Relaxed structures from a DFT study of interstitial H near the interface of SiO2 on Si(001)

They can include metastable forms and reference structures, such as a clean host or a free molecule. Learned potentials proposed many of the starting structures, and made any amorphous part.

A periodic cell (H7O86Si166, charge -1), relaxed in r2SCAN:
259
Lattice="12.1738 0 0 0 12.1738 0 -0.3008 0.1299 29.8115" pbc="T T T"
O 0.974 8.324 0.011
O 5.978 6.07 0.106
Si 9.366 11.247 0.111
O 3.814 1.382 0.211
Si 2.465 8.954 0.417
Si 2.263 0.918 0.544
O 10.424 10.089 0.487
Si 4.49 5.551 0.647
Si 7.119 10.562 0.628
Si 5.292 1.915 0.701
Si 11.912 3.903 0.736
Si 7.461 6.625 0.687
Si 11.737 7.678 0.651
Si 9.564 3.281 0.9
O 9.877 0.309 1.005
Si 2.322 10.979 1.694
Si 3.521 7.336 1.831
Si 6.114 0.072 1.925
Si 7.199 8.59 1.943
Si 10.91 9.431 1.935
Si 1.117 2.425 1.953
Si 8.414 4.962 2.037
Si 12.105 5.86 1.99
Si 4.823 3.729 2.072
Si 9.663 1.388 2.223
Si 0.516 10.408 3.176
Si 4.176 11.551 3.154
Si 2.921 3.127 3.32
Si 1.768 6.627 3.267
Si 5.324 8.002 3.252
Si 9.041 9.082 3.336
Si 7.805 0.678 3.435
Si 6.644 4.273 3.414
Si 10.249 5.539 3.392
Si 11.584 1.766 3.453
Si 3.545 1.207 4.572
Si 5.988 6.165 4.648
Si 1.121 8.532 4.55
Si 4.747 9.794 4.639
Si 10.873 3.659 4.7
Si 2.361 4.899 4.73
Si 8.438 10.95 4.67
Si 12.123 12.096 4.734
Si 7.203 2.468 4.792
Si 9.646 7.327 4.762
Si 1.78 0.588 6.028
Si 5.333 1.818 6.03
Si 4.197 5.51 6.046
Si 11.514 7.95 6.022
Si 2.925 9.138 5.98
Si 6.595 10.353 6.016
Si 9.061 3.051 6.087
Si 0.516 4.281 6.056
Si 7.797 6.717 6.064
Si 10.252 11.541 6.05
Si 9.659 1.205 7.411
Si 1.131 2.426 7.381
Si 4.772 3.658 7.39
Si 8.422 4.883 7.418
Si 12.086 6.111 7.395
Si 3.556 7.333 7.383
Si 7.197 8.54 7.412
Si 10.862 9.735 7.415
Si 2.354 10.942 7.392
Si 5.99 12.176 7.387
Si 2.95 3.05 8.741
Si 1.735 6.707 8.747
Si 7.82 0.611 8.759
Si 11.48 1.824 8.763
Si 6.599 4.248 8.767
Si 10.258 5.494 8.761
Si 5.383 7.909 8.769
Si 9.032 9.118 8.778
Si 0.509 10.373 8.751
Si 4.181 11.539 8.751
Si 3.566 1.212 10.084
Si 7.232 2.439 10.132
Si 10.876 3.661 10.122
Si 2.351 4.875 10.101
Si 5.986 6.069 10.14
Si 9.62 7.279 10.144
Si 1.083 8.531 10.086
Si 4.789 9.729 10.125
Si 8.425 10.957 10.123
Si -0.099 12.183 10.135
Si 5.388 1.812 11.448
Si 2.912 9.129 11.408
Si 1.744 0.633 11.459
Si 9.054 3.072 11.507
Si 0.549 4.26 11.47
Si 4.15 5.464 11.495
Si 7.812 6.645 11.531
Si 11.451 7.903 11.475
Si 6.612 10.334 11.495
Si 10.242 11.566 11.496
Si 9.664 1.24 12.847
Si 4.793 3.617 12.832
Si -0.082 6.073 12.818
Si 3.47 7.326 12.787
Si 10.785 9.7 12.842
Si 2.322 10.943 12.757
Si 6.003 12.182 12.825
Si 1.176 2.451 12.854
Si 7.192 8.486 12.854
Si 8.442 4.846 12.961
Si 5.282 7.928 14.106
Si 0.504 10.293 14.09
Si 4.137 11.534 14.118
Si 7.819 0.663 14.199
Si 11.513 1.863 14.189
Si 1.712 6.668 14.219
Si 3.023 2.99 14.253
Si 6.567 4.167 14.276
Si 10.358 5.45 14.254
Si 8.981 9.077 14.278
Si 5.78 6.067 15.423
Si -0.078 12.136 15.403
Si 1.151 8.537 15.54
Si 4.829 9.777 15.518
Si 8.375 11.006 15.534
Si 3.584 1.101 15.602
Si 10.856 3.595 15.64
Si 2.406 4.844 15.566
Si 9.854 7.301 15.613
Si 7.201 2.378 15.726
O 6.869 6.862 16.324
Si 10.329 11.435 16.741
Si 1.795 0.082 16.793
Si 8.765 3.852 16.75
Si 2.923 9.359 16.791
Si 6.395 11.005 16.821
Si 0.595 4.256 16.887
Si 11.411 8.493 16.902
Si 5.532 1.11 16.958
Si 4.175 5.489 17.006
Si 8.236 6.815 17.19
O 10.883 9.985 17.266
O 2.36 10.805 17.304
O 0.332 5.71 17.583
H 4.677 4.264 17.701
H 10.105 0.143 17.919
O 8.199 8.33 17.898
O 1.032 3.307 18.148
O 3.204 8.453 18.146
O 1.302 0.724 18.211
O 6.615 10.393 18.348
O 8.999 3.465 18.371
H 8.04 5.95 18.369
O 11.566 7.908 18.427
Si 4.249 7.285 18.599
O 5.722 7.949 18.787
Si 7.035 8.905 18.841
Si 11.784 6.378 18.855
Si 1.593 2.079 19.023
O 10.372 5.648 19.103
Si 4.621 1.392 19.175
O 3.198 2.217 19.233
Si 9.646 4.286 19.588
O 4.353 12.076 19.807
O 3.833 6.803 20.127
O 5.623 2.195 20.179
O 0.531 6.306 20.167
O 10.776 3.392 20.294
O 7.629 8.948 20.342
O 0.794 1.974 20.432
O 8.522 4.706 20.648
H 2.219 10.949 20.605
O 6.146 5.787 20.841
H 2.464 7.98 21.044
O 10.579 0.906 21.128
O 8.005 1.548 21.078
Si 11.523 2.235 21.105
Si 3.525 11.422 21.055
O 8.678 11.212 21.188
Si 4.777 6.433 21.407
Si 6.543 2.083 21.5
Si 7.295 4.971 21.62
Si 0.624 6.937 21.646
Si 8.11 9.769 21.635
Si 9.1 0.512 21.66
O 1.805 8.034 21.747
O 4.354 10.193 21.713
O 11.403 7.634 22.062
O 3.34 0.388 22.201
O 6.701 3.558 22.15
O 5.128 7.77 22.238
O 4.058 5.314 22.333
O 9.289 9.059 22.46
O 5.863 1.102 22.612
O 11.739 2.732 22.633
O 0.863 5.671 22.625
O 6.813 9.866 22.591
Si 5.294 9.318 22.678
O 7.735 5.865 22.901
Si 4.34 1.174 23.191
O 3.92 2.73 23.15
O 9.989 4.638 23.222
Si 10.456 8.253 23.2
O 9.027 0.616 23.278
Si 3.931 4.277 23.571
Si 11.023 3.555 23.823
Si 8.981 5.698 23.914
O 9.768 7.091 24.108
Si 1.131 5.32 24.166
O 11.337 9.171 24.213
O 2.524 4.545 24.311
O 4.929 9.446 24.263
O 11.311 0.26 24.45
Si 9.872 0.981 24.593
O 4.251 0.491 24.669
O 10.147 2.563 24.749
O -0.034 4.324 24.705
O 5.098 4.526 24.677
O 1.157 6.689 25.011
O 1.71 11.999 24.961
O 4.795 7.055 25.172
O 8.482 5.139 25.337
Si 5.426 8.508 25.492
O 7.057 8.493 25.613
Si 0.231 12.169 25.598
Si 3.104 0.114 25.75
Si 11.199 9.385 25.822
O 9.098 0.486 25.904
Si 4.976 5.613 25.871
O 9.603 9.419 26.071
O -0.241 10.765 26.295
Si 1.141 7.388 26.465
O 2.278 8.54 26.5
O 0.324 1.326 26.56
O 11.885 8.145 26.63
Si 8.09 9.264 26.605
O 2.92 1.397 26.733
O 3.344 11.014 26.714
Si 7.778 5.076 26.779
O 3.722 5.209 26.789
O 6.316 5.757 26.753
O 7.485 10.759 26.788
O 4.832 8.968 26.933
O 7.462 3.55 27.192
Si 8.301 12.103 27.174
Si 3.334 9.496 27.266
Si 1.566 1.928 27.458
O 1.757 3.549 27.619
O 1.418 6.21 27.565
O 7.278 1.028 27.753
Si 2.496 5 27.81
O 8.74 5.858 27.825
O 8.192 8.473 28.011
Si 7.287 2.506 28.407
O 9.335 11.721 28.357
Si 8.743 7.165 28.815
O 1.274 1.205 28.881
O 3.005 9.412 28.851
H -0.162 4.27 29.137
O 5.891 2.598 29.239
H 6.037 10.471 29.193
O 3.156 5.158 29.283
O 10.274 7.434 29.336
O 8.562 2.783 29.353

A periodic cell (H7O86Si166, charge +1), relaxed in r2SCAN:
259
Lattice="12.1738 0 0 0 12.1738 0 -0.3008 0.1299 29.8115" pbc="T T T"
O 0.982 8.328 0
O 5.989 6.076 0.102
Si 9.374 11.254 0.105
O 3.822 1.39 0.214
Si 2.479 8.948 0.395
Si 2.271 0.929 0.535
O 10.429 10.09 0.474
Si 4.5 5.556 0.632
Si 11.744 7.68 0.631
Si 7.128 10.571 0.623
Si 5.301 1.922 0.696
Si 11.921 3.912 0.727
Si 7.474 6.626 0.675
Si 9.572 3.286 0.886
O 9.893 0.303 1.016
Si 2.336 10.984 1.672
Si 3.532 7.342 1.822
Si 6.126 0.081 1.922
Si 1.126 2.438 1.948
Si 7.213 8.597 1.932
Si 10.92 9.436 1.919
Si 8.426 4.968 2.031
Si 12.115 5.87 1.982
Si 4.833 3.74 2.066
Si 9.673 1.398 2.215
Si 4.183 11.564 3.142
Si 5.335 8.015 3.239
Si 0.528 10.422 3.157
Si 2.93 3.146 3.312
Si 1.777 6.643 3.257
Si 9.051 9.098 3.327
Si 7.815 0.693 3.431
Si 11.592 1.787 3.448
Si 6.654 4.288 3.406
Si 10.259 5.557 3.383
Si 1.135 8.553 4.537
Si 3.555 1.225 4.56
Si 6.001 6.183 4.637
Si 4.759 9.81 4.627
Si 10.885 3.682 4.693
Si 2.373 4.92 4.723
Si 8.453 10.966 4.666
Si -0.037 12.113 4.72
Si 7.212 2.486 4.786
Si 9.66 7.347 4.755
Si 1.789 0.615 6.017
Si 5.339 1.839 6.02
Si 0.528 4.308 6.048
Si 4.211 5.535 6.037
Si 11.53 7.976 6.012
Si 2.937 9.162 5.97
Si 6.604 10.375 6.006
Si 10.271 11.561 6.044
Si 9.072 3.076 6.076
Si 7.808 6.741 6.054
Si 9.674 1.231 7.396
Si 1.148 2.456 7.373
Si 4.782 3.684 7.381
Si 8.433 4.908 7.408
Si -0.067 6.142 7.387
Si 3.575 7.361 7.377
Si 7.208 8.565 7.402
Si 10.887 9.758 7.413
Si 2.366 10.97 7.38
Si 5.996 12.199 7.377
Si 7.829 0.646 8.737
Si 11.495 1.856 8.746
Si 2.962 3.085 8.742
Si 10.275 5.527 8.741
Si 1.758 6.732 8.745
Si 4.183 11.575 8.745
Si 6.606 4.28 8.756
Si 5.395 7.948 8.769
Si 9.044 9.151 8.761
Si 0.536 10.397 8.755
Si -0.074 0.046 10.12
Si 3.574 1.247 10.084
Si 7.235 2.47 10.116
Si 10.898 3.698 10.1
Si 2.374 4.912 10.114
Si 5.988 6.1 10.131
Si 9.634 7.311 10.121
Si 1.136 8.556 10.093
Si 4.792 9.772 10.124
Si 8.434 10.996 10.098
Si 5.394 1.853 11.448
Si 11.474 7.931 11.441
Si 1.757 0.659 11.465
Si 9.069 3.113 11.467
Si 0.564 4.279 11.47
Si 4.173 5.504 11.524
Si 7.821 6.686 11.505
Si 2.957 9.142 11.456
Si 6.616 10.407 11.474
Si 10.247 11.621 11.46
Si 6.007 0.067 12.839
Si 9.681 1.301 12.815
Si 4.8 3.645 12.849
Si -0.033 6.126 12.795
Si 7.188 8.547 12.791
Si 10.851 9.755 12.776
Si 2.342 10.973 12.771
Si 1.206 2.479 12.869
Si 8.441 4.877 12.921
Si 3.55 7.354 12.871
Si 0.508 10.335 14.097
Si 4.146 11.576 14.136
Si 7.84 0.777 14.174
Si 11.526 1.871 14.171
Si 10.365 5.486 14.204
Si 1.725 6.709 14.245
Si 5.39 7.997 14.205
Si 8.966 9.211 14.158
Si 3.043 3.02 14.292
Si 6.572 4.231 14.278
Si 9.918 7.468 15.371
Si -0.084 12.157 15.428
Si 5.929 6.136 15.496
Si 8.377 11.099 15.462
Si 3.608 1.122 15.643
Si 10.991 3.658 15.6
Si 2.445 4.898 15.589
Si 1.05 8.556 15.557
Si 4.778 9.815 15.559
Si 7.172 2.441 15.763
Si 10.291 11.477 16.744
Si 1.792 0.122 16.818
Si 8.972 3.631 16.81
O 8.661 5.269 16.772
Si 2.844 9.37 16.846
Si 6.438 10.977 16.792
Si 5.557 1.095 17.023
Si 0.666 4.321 16.951
Si 4.219 5.56 16.992
Si 11.271 8.511 16.977
Si 7.424 6.232 17.26
O 10.739 9.999 17.31
O 2.317 10.831 17.34
O 0.276 5.762 17.6
H 4.696 4.319 17.672
O 7.931 7.734 17.724
H 10.046 0.209 17.898
O 1.27 0.793 18.203
O 1.065 3.379 18.218
O 3.119 8.447 18.181
O 6.892 10.21 18.186
O 9.15 3.288 18.395
H 6.822 5.569 18.435
O 11.398 7.889 18.466
Si 4.18 7.293 18.642
Si 7.093 8.708 18.751
Si 11.698 6.363 18.899
O 5.626 8.017 18.858
Si 1.601 2.11 19.067
O 10.308 5.59 19.126
Si 4.625 1.369 19.232
O 3.211 2.207 19.251
Si 9.654 4.206 19.642
O 4.346 12.036 19.804
O 3.766 6.725 20.12
O 7.898 8.797 20.141
O 5.634 2.159 20.221
O 0.48 6.315 20.177
O 10.788 3.394 20.407
O 0.804 1.976 20.465
O 8.403 4.61 20.541
H 2.163 10.993 20.571
O 6.066 5.688 20.853
Si 3.486 11.388 21.05
O 10.593 0.871 21.118
O 8.009 1.476 21.083
H 2.433 7.979 21.098
O 8.721 11.143 21.074
Si 11.537 2.196 21.168
Si 4.699 6.343 21.416
Si 6.562 2.021 21.544
Si 8.162 9.681 21.484
Si 9.116 0.427 21.634
Si 7.255 4.907 21.613
Si 0.587 6.907 21.682
O 4.248 10.098 21.658
O 1.777 7.99 21.801
O 11.367 7.62 22.059
O 3.354 0.341 22.206
O 6.726 3.493 22.197
O 5.059 7.693 22.208
O 3.961 5.239 22.33
O 6.76 9.771 22.265
O 9.254 9.027 22.452
O 5.87 1.037 22.637
O 0.803 5.628 22.643
Si 5.265 9.252 22.577
O 11.751 2.672 22.693
O 7.749 5.849 22.831
O 9.035 0.481 23.25
Si 4.345 1.121 23.214
O 3.921 2.674 23.162
O 9.968 4.601 23.19
Si 10.428 8.237 23.206
Si 3.869 4.217 23.589
Si 10.978 3.516 23.839
Si 8.966 5.67 23.886
O 9.748 7.062 24.1
Si 1.077 5.27 24.19
O 11.308 9.162 24.207
O 5.027 9.443 24.174
O 2.45 4.451 24.313
O 11.309 0.256 24.449
Si 9.844 0.921 24.573
O 4.256 0.444 24.686
O 10.054 2.517 24.705
O -0.107 4.302 24.739
O 5.045 4.519 24.667
O 1.145 6.643 25.023
O 1.706 12.005 24.955
O 4.819 7.061 25.114
O 8.439 5.116 25.296
Si 5.456 8.512 25.437
O 7.082 8.488 25.594
Si 0.229 12.171 25.598
Si 4.956 5.629 25.846
Si 11.195 9.386 25.82
Si 3.092 12.276 25.762
O 9.068 0.436 25.881
O 9.602 9.429 26.081
O -0.237 10.762 26.288
Si 1.13 7.372 26.465
O 2.279 8.513 26.481
O 0.322 1.33 26.558
O 11.88 8.14 26.617
Si 8.089 9.262 26.609
O 2.92 1.396 26.731
O 6.295 5.751 26.731
O 3.307 11.003 26.728
Si 7.76 5.073 26.754
O 3.686 5.269 26.758
O 7.465 10.745 26.811
O 4.834 8.983 26.86
O 7.456 3.551 27.183
Si 3.334 9.473 27.241
Si 8.285 12.091 27.174
Si 1.566 1.937 27.45
O 1.763 3.557 27.606
O 1.392 6.213 27.587
O 7.275 1.031 27.747
Si 2.489 5.014 27.803
O 8.733 5.863 27.786
O 8.189 8.469 28.013
Si 7.29 2.509 28.398
O 9.334 11.734 28.353
Si 8.75 7.156 28.795
O 3.032 9.367 28.832
O 1.276 1.224 28.88
H -0.146 4.282 29.132
O 5.9 2.606 29.24
H 6.035 10.482 29.195
O 8.568 2.789 29.344
O 3.173 5.16 29.268
O 10.282 7.423 29.322

A periodic cell (H7O86Si166, charge -1), relaxed in r2SCAN:
259
Lattice="12.1738 0 0 0 12.1738 0 -0.3008 0.1299 29.8115" pbc="T T T"
O 0.98 8.321 -0.001
O 5.985 6.069 0.102
Si 9.37 11.248 0.112
O 3.826 1.382 0.213
Si 2.478 8.942 0.398
Si 2.273 0.922 0.542
O 10.431 10.092 0.484
Si 4.494 5.551 0.635
Si 11.741 7.675 0.636
Si 7.126 10.562 0.634
Si 5.303 1.915 0.704
Si 11.922 3.904 0.739
Si 7.472 6.618 0.678
Si 9.572 3.283 0.899
O 9.881 0.309 1.008
Si 2.337 10.975 1.68
Si 3.529 7.335 1.828
Si 6.126 0.074 1.933
Si 7.214 8.586 1.941
Si 10.921 9.429 1.928
Si 1.127 2.427 1.957
Si 8.423 4.963 2.04
Si 12.112 5.866 1.988
Si 4.829 3.733 2.069
Si 9.671 1.392 2.224
Si 5.335 8.003 3.25
Si 0.529 10.409 3.171
Si 4.184 11.554 3.155
Si 2.93 3.133 3.324
Si 1.776 6.634 3.267
Si 9.054 9.086 3.338
Si 7.816 0.682 3.444
Si 6.65 4.279 3.415
Si 10.258 5.547 3.395
Si 11.591 1.773 3.457
Si 3.555 1.212 4.576
Si 1.135 8.541 4.555
Si 4.76 9.797 4.641
Si 10.884 3.669 4.705
Si 2.371 4.908 4.734
Si 5.999 6.171 4.653
Si 8.454 10.953 4.68
Si -0.037 12.101 4.734
Si 7.211 2.476 4.798
Si 9.66 7.335 4.769
Si 1.789 0.599 6.036
Si 5.34 1.827 6.038
Si 11.53 7.96 6.033
Si 2.939 9.147 5.988
Si 6.606 10.359 6.023
Si 9.07 3.064 6.092
Si 0.527 4.295 6.063
Si 4.207 5.52 6.053
Si 7.808 6.726 6.07
Si 10.272 11.546 6.062
Si 9.674 1.218 7.414
Si 1.147 2.443 7.39
Si 4.781 3.67 7.402
Si 8.433 4.895 7.429
Si -0.07 6.124 7.41
Si 3.571 7.343 7.397
Si 7.211 8.548 7.423
Si 10.886 9.743 7.435
Si 2.366 10.954 7.401
Si 5.998 12.184 7.393
Si 7.83 0.626 8.758
Si 11.496 1.843 8.766
Si 2.96 3.073 8.763
Si 6.606 4.265 8.78
Si 10.271 5.512 8.771
Si 1.754 6.718 8.77
Si 5.396 7.923 8.784
Si 9.048 9.129 8.789
Si 0.537 10.376 8.78
Si 4.188 11.558 8.764
Si 3.579 1.234 10.103
Si 7.24 2.452 10.137
Si 10.894 3.68 10.129
Si 2.372 4.896 10.139
Si 1.121 8.533 10.129
Si 4.792 9.746 10.136
Si 8.436 10.977 10.121
Si -0.079 12.205 10.138
Si 5.997 6.086 10.162
Si 9.637 7.293 10.163
Si 1.758 0.644 11.478
Si 5.399 1.842 11.472
Si 9.063 3.094 11.502
Si 0.556 4.282 11.496
Si 4.175 5.491 11.545
Si 11.471 7.911 11.501
Si 2.958 9.118 11.47
Si 6.617 10.362 11.488
Si 10.257 11.59 11.487
Si 7.824 6.666 11.551
Si 9.672 1.265 12.837
Si 7.2 8.532 12.847
Si 10.801 9.734 12.832
Si 2.327 10.949 12.779
Si 5.996 12.198 12.832
Si 1.201 2.471 12.872
Si 4.83 3.645 12.879
Si -0.06 6.089 12.867
Si 3.553 7.34 12.898
Si 8.462 4.857 12.968
Si 0.501 10.297 14.108
Si 4.131 11.551 14.136
Si 7.824 0.682 14.179
Si 11.528 1.856 14.179
Si 5.393 7.956 14.234
Si 8.983 9.142 14.236
Si 3.041 3.029 14.281
Si 6.593 4.241 14.324
Si 10.348 5.502 14.286
Si 1.737 6.694 14.271
Si -0.105 12.13 15.42
Si 8.333 11.031 15.529
Si 3.558 1.119 15.607
Si 10.973 3.618 15.619
Si 2.51 4.897 15.622
Si 6.058 6.173 15.586
Si 9.66 7.349 15.609
Si 1.057 8.536 15.591
Si 4.782 9.803 15.567
Si 7.15 2.353 15.712
O 8.408 4.96 16.683
Si 1.765 0.111 16.806
Si 8.928 3.461 16.813
Si 2.842 9.37 16.829
Si 6.354 11.043 16.834
Si 10.282 11.437 16.75
Si 0.68 4.302 16.915
Si 11.253 8.469 16.922
Si 5.491 1.123 16.971
Si 4.318 5.583 17.016
Si 7.898 6.624 16.985
O 10.79 9.983 17.308
O 2.323 10.837 17.335
O 7.675 8.349 17.391
O 0.325 5.76 17.558
H 4.77 4.367 17.759
H 10.071 0.175 17.909
O 1.275 0.791 18.205
O 1.043 3.381 18.22
O 3.099 8.454 18.181
O 9.16 3.132 18.413
H 7.653 6.262 18.411
O 11.387 7.857 18.442
O 6.577 10.476 18.375
Si 4.186 7.325 18.64
Si 6.956 8.92 18.696
Si 11.679 6.326 18.825
O 10.306 5.496 18.973
O 5.583 8.085 18.971
Si 1.592 2.117 19.053
Si 4.602 1.381 19.193
O 3.198 2.233 19.26
Si 9.641 4.154 19.573
O 4.301 12.062 19.801
O 7.877 8.895 20.043
O 3.735 6.726 20.117
O 5.628 2.147 20.195
O 0.394 6.23 20.158
O 10.775 3.421 20.433
O 0.8 1.986 20.463
O 8.412 4.601 20.497
H 2.14 10.99 20.594
O 6.063 5.694 20.806
H 2.417 7.88 21.017
Si 3.47 11.394 21.04
O 10.597 0.891 21.137
O 8.009 1.492 21.082
O 8.732 11.167 21.101
Si 11.537 2.22 21.162
Si 4.702 6.349 21.378
Si 8.15 9.692 21.42
Si 6.551 2.028 21.513
Si 7.256 4.908 21.548
Si 9.117 0.454 21.638
Si 0.556 6.872 21.625
O 1.729 7.977 21.687
O 4.245 10.11 21.653
O 11.353 7.581 22.063
O 3.345 0.332 22.221
O 6.71 3.506 22.157
O 5.056 7.687 22.202
O 6.764 9.765 22.243
O 3.986 5.24 22.318
O 9.237 8.996 22.378
Si 5.268 9.25 22.546
O 5.869 1.049 22.625
O 0.823 5.62 22.618
O 11.761 2.684 22.698
O 7.745 5.836 22.788
Si 4.347 1.12 23.203
O 3.921 2.674 23.166
O 9.971 4.609 23.201
Si 10.394 8.227 23.169
O 9.03 0.526 23.26
Si 3.886 4.222 23.571
Si 10.992 3.532 23.838
Si 8.942 5.671 23.86
O 9.704 7.074 24.089
Si 1.096 5.281 24.163
O 11.263 9.168 24.174
O 5.034 9.441 24.153
O 2.469 4.465 24.303
O 11.313 0.267 24.442
Si 9.853 0.945 24.574
O 4.265 0.45 24.687
O 10.083 2.537 24.729
O -0.09 4.324 24.733
O 5.053 4.519 24.665
O 1.71 12.009 24.948
O 1.168 6.657 24.996
O 4.812 7.063 25.115
O 8.404 5.122 25.275
Si 5.451 8.517 25.42
O 7.075 8.49 25.597
Si 0.231 12.168 25.586
Si 4.951 5.629 25.84
Si 11.182 9.38 25.788
Si 3.097 12.282 25.754
O 9.089 0.447 25.889
O 9.597 9.429 26.087
O -0.236 10.75 26.258
Si 1.131 7.373 26.441
O 2.272 8.521 26.478
O 0.325 1.317 26.562
O 11.874 8.133 26.579
Si 8.083 9.265 26.61
O 2.921 1.4 26.727
Si 7.751 5.082 26.743
O 6.282 5.753 26.738
O 3.3 11.011 26.728
O 3.682 5.263 26.753
O 4.827 8.994 26.844
O 7.468 10.755 26.802
O 7.457 3.561 27.189
Si 3.33 9.478 27.238
Si 8.294 12.096 27.172
Si 1.567 1.931 27.452
O 1.759 3.553 27.606
O 1.386 6.211 27.564
O 7.286 1.039 27.743
Si 2.483 5.014 27.797
O 8.73 5.879 27.764
O 8.18 8.477 28.018
Si 7.294 2.515 28.402
O 9.331 11.724 28.357
Si 8.744 7.159 28.793
O 3.029 9.364 28.828
O 1.282 1.218 28.882
H -0.151 4.27 29.141
O 5.903 2.599 29.243
H 6.038 10.476 29.202
O 8.572 2.794 29.346
O 3.165 5.167 29.262
O 10.277 7.425 29.32
